Simulation summary

Ba3SrPt3 in R-3, rhombohedral; r2SCAN; volume 34 Å³ per atom
TlMnUS3 in Cmcm, orthorhombic; r2SCAN; volume 26 Å³ per atom
Ba3BiRuIrO9 in Cc, monoclinic; r2SCAN; volume 15 Å³ per atom
SeS in C2; r²SCAN+rVV10; volume 27 Å³ per atom